DFT results

According to PBE, hexagonal Zr3Sn3N8 (space group P-6, hexagonal) has an orientationally averaged effective hole mass (harmonic average) of 1.189 m0, a G_VRH of 17.38 GPa, an E_VRH of 49.43 GPa, a c11 of 113.9 GPa and a c12 of 105.2 GPa.
At the mBJ level, orthorhombic Pb2BiNbO6 (space group Amm2, orthorhombic) (-3% (010) biaxial strain) shows an orientationally averaged effective hole mass (harmonic average) of 0.772 m0.
According to r²SCAN, tetragonal zirconium orthosilicate (space group P4/nbm, tetragonal) ([100], [001] shear strain component = +3%) (remark: doubtful) has an orientationally averaged effective hole mass (harmonic average) of 1.949 m0.
At the PBEsol level, monoclinic Mg2Zn2STe3 (space group Pm, monoclinic) (+1.6% (001) biaxial strain) shows an orientationally averaged effective hole mass (harmonic average) of 0.294 m0, a strain energy of 3.252 meV atom⁻¹ and a mean in-plane stress σ∥ (positive = tensile) of 1.196 GPa.
According to rVV10+U, orthorhombic BaSrZrPbO6 (space group Pmmm, orthorhombic) (remark: doubtful) has an orientationally averaged effective hole mass (harmonic average) of 1.223 m0.
At the PBEsol+D3 level, alpha-beryllium chloride (+3.6% (001) biaxial strain) shows an orientationally averaged effective hole mass (harmonic average) of 3.472 m0.
At the LDA level, rhombohedral ordered Al1.5Ga0.5S3 (space group R3, rhombohedral) shows an orientationally averaged effective hole mass (harmonic average) of 0.662 m0.
According to PBE, matlockite-type CaFCl (+1.2% (100) biaxial strain) (remark: doubtful) has an orientationally averaged effective hole mass (harmonic average) of 5.977 m0.
At the r²SCAN level, monoclinic Cu2PbO2 (space group C2/c, monoclinic) (-2.25% (010) biaxial strain) (remark: doubtful) shows an orientationally averaged effective hole mass (harmonic average) of 1.267 m0.
According to r²SCAN, monoclinic ScInMg2Al2O8 (space group Pm, monoclinic) (at 3 GPa) (remark: doubtful) has an orientationally averaged effective hole mass (harmonic average) of 3.227 m0.
According to PBE+U, orthorhombic CdCoF4 (space group Cmmm, orthorhombic) (remark: doubtful) has an orientationally averaged effective hole mass (harmonic average) of 8.280 m0.
According to PBEsol, Ge3Si3N8 (space group Cc) (+2% biaxial strain in the (001) plane) (remark: doubtful) has an orientationally averaged effective hole mass (harmonic average) of 1.239 m0.
According to GFN1-xTB (tight binding), rhombohedral GeSi2N4 (space group R3m, rhombohedral) (remark: doubtful) has an orientationally averaged effective hole mass (harmonic average) of 3.006 m0.
According to PBEsol, tetragonal ordered Zr0.5Ti0.5O2 (space group P-4m2, tetragonal) (at 6 GPa) (remark: doubtful) has an orientationally averaged effective hole mass (harmonic average) of 1.156 m0.
According to PBE, CdZn4S5 (space group R3m) has an orientationally averaged effective hole mass (harmonic average) of 0.529 m0.
According to r²SCAN, orthorhombic Sr3ZrTi2O9 (space group Cmmm, orthorhombic) (-1.5% (001) biaxial strain) (remark: doubtful) has an orientationally averaged effective hole mass (harmonic average) of 1.265 m0.